r2SCAN+rVV10 gives butylsilane adsorbed on bare W(110) slab (1.13 nm² cell) a minimum Si(molecule)–W(surface) distance of 2.50 Å, a minimum H(molecule)–W(surface) distance of 1.79 Å, a largest relative Si–H bond length change (elongation) in the adsorbed molecule of 20 % and a total Bader charge of the adsorbed molecule of -0.71 e.